We ran DFT-r2SCAN on δ-titanium mononitride (calculated at 600 K) (remark: metallic, and in good metals electrons carry most of the heat; by r2SCAN, their part is 44 W/(m K) at 300 K; the lattice part leaves out scattering by electrons, so may be too high) and found that its phonon thermal conductivity (κph) is 37 W m⁻¹ K⁻¹, its phonon thermal conductivity of the isotopically pure crystal is 42 W m⁻¹ K⁻¹, its polycrystalline lattice thermal conductivity (100 nm grain size) is 19 W m⁻¹ K⁻¹, its phonon thermal diffusivity is 9.3 mm²/s, its isochoric volumetric heat capacity is 4.02 MJ/(m³ K) and its anharmonic phonon linewidth as a percentage of phonon frequency (weighted by heat capacity) is 3.0.

We ran DFT-r2SCAN on ZrCuSiAs (No. 129) and found that its phonon energy at 50% accumulation of the 77 K electrical resistivity is 21 meV.

We ran HSE06+SOC on Ti2Ru3As2 (R3m) and found that its intrinsic a-axis thermopower at 600 K is 212 μV K⁻¹, its intrinsic a-axis thermopower at 900 K is 219 μV K⁻¹, its Sc (undoped, 600 K) is -211 μV K⁻¹ and its Sc (undoped, 900 K) is -58 μV K⁻¹.

When thallium(I) iodide (TlI) (No. 63) is calculated with r²SCAN+rVV10, the heat capacity per unit mass at constant volume and 298 K is 0.150 J/g·K.